strontium molybdenum aluminum oxide (Sr4MoAlO8) in Cmmm, orthorhombic
functional: WC
remark: doubtful: differences from other cells or methods may come from unequal k-meshes, smearings or other settings
largest atomic spin magnetic moment: 0.693 μB